Computed values

When the Sr-Ca-Au compound Sr2CaAu6 (space group P6/mmm) is calculated with r2SCAN, the field gradient Vzz (Sr) is 0.51 ×10²¹ V/m², the field gradient's asymmetry (Sr) is 0.00, the quadrupole coupling size (Sr) is 3.74 MHz, the highest NQR line (Sr) is 0.624 MHz, the field gradient Vzz (Ca) is -0.29 ×10²¹ V/m² and the field gradient's asymmetry (Ca) is 0.00.
We ran r2SCAN on the calcium yttrium copper sulfide CaYCuS3 (space group P21/m) and found that its field gradient Vzz (Cu) is 1.51 ×10²¹ V/m², its field gradient's asymmetry (Cu) is 0.48, its quadrupole coupling size (Cu) is 8.02 MHz and its highest NQR line (Cu) is 4.16 MHz.
We ran r2SCAN+U on Sr2V(BO3)2 (space group R-3m) and found that its field gradient Vzz (Sr) is 9.33 ×10²¹ V/m², its field gradient's asymmetry (Sr) is 0.00, its quadrupole coupling size (Sr) is 68.8 MHz, its highest NQR line (Sr) is 11.5 MHz, its field gradient Vzz (V) is -0.51 ×10²¹ V/m² and its field gradient's asymmetry (V) is 0.02.
We ran r2SCAN+rVV10 on C10H10N4NiS4 (space group C2/c) and found that its field gradient Vzz (Ni) is -13.5 ×10²¹ V/m², its field gradient's asymmetry (Ni) is 0.09, its quadrupole coupling size (Ni) is 52.8 MHz and its highest NQR line (Ni) is 26.4 MHz.
When the Nb-Cr-Al compound Nb6Cr5Al (space group Immm) is calculated with r2SCAN, the field gradient Vzz (Al) is 0.16 ×10²¹ V/m², the field gradient's asymmetry (Al) is 0.85, the quadrupole coupling size (Al) is 0.557 MHz and the highest NQR line (Al) is 0.151 MHz.
When SbSeI (antimony selenide iodide) (space group Pnma) is calculated with r2SCAN+rVV10, the field gradient Vzz (Sb) is -18.1 ×10²¹ V/m², the field gradient's asymmetry (Sb) is 0.09, the quadrupole coupling size (Sb) is 237 MHz, the highest NQR line (Sb) is 71.1 MHz, the field gradient Vzz (Se) is 14.0 ×10²¹ V/m² and the field gradient's asymmetry (Se) is 0.78.
When Ta2S8I (space group I422) is calculated with r2SCAN+rVV10, the field gradient Vzz (I) is -23.8 ×10²¹ V/m², the field gradient's asymmetry (I) is 0.00, the quadrupole coupling size (I) is 397 MHz and the highest NQR line (I) is 119 MHz.
When FeAl (iron monoaluminide) (space group P4/mmm) is calculated with r2SCAN, the field gradient Vzz (Fe) is -1.63 ×10²¹ V/m², the field gradient's asymmetry (Fe) is 0.00, the field gradient Vzz (Al) is 0.22 ×10²¹ V/m², the field gradient's asymmetry (Al) is 0.00, the quadrupole coupling size (Al) is 0.793 MHz and the highest NQR line (Al) is 0.238 MHz.